First-principles data

HSE06 hybrid DFT gives a Si dangling bond (backed by three C) with added H near the interface of nitrided SiO2 on the polar faces of 4H-SiC (0.7 Å into the 4H-SiC from interface 1, the Si face, (0001), of 4H-SiC against nitrided SiO2) (remark: one site in one model) a net spin magnetic moment in charge state 0 of 0.00 Bohr magnetons.
HSE06 hybrid DFT predicts that a Ga vacancy near the interface of pseudomorphic Al0.5Ga0.5N on GaN(0001) (6.0 Å into the Al0.5Ga0.5N from interface 2, the N face, (000-1), of GaN against Al0.5Ga0.5N, at a site bonded to 4 N) (remark: one site in one model) has a net spin magnetic moment in charge state 0 of 3 Bohr magnetons, a shortest N–N internuclear distance across the vacancy with defect charge q = 0 of 3.47 angstrom and a max. Hirshfeld spin per atom (N, q = 0) of 0.64 Bohr magnetons.
HSE06 hybrid DFT predicts that interstitial H near the interface of pseudomorphic Al0.25Ga0.75N on GaN(0001) (0.1 Å into the Al0.25Ga0.75N from interface 2, the N face, (000-1), of GaN against Al0.25Ga0.75N, bonded to 1 Ga + 1 N at charge +1, bonded to 1 Al + 2 Ga at charge -1) (remark: one site in one model) has a net spin magnetic moment in charge state 0 of 1 Bohr magnetons, an IAO atomic charge of H for the defect in charge state 0 of 0.05 e and a max. Hirshfeld spin per atom (H, q = 0) of 0.35 Bohr magnetons.
HSE06 hybrid DFT predicts that a regular Ga atom (as a self-trapping site) near the interface of amorphous SiO2 on amorphous InGaZnO4 (model 2) (6.1 Å into the amorphous InGaZnO4 from interface 2, at a site bonded to 4 O) (remark: one site in one model) has a net spin magnetic moment in charge state 0 of 0.00 Bohr magnetons.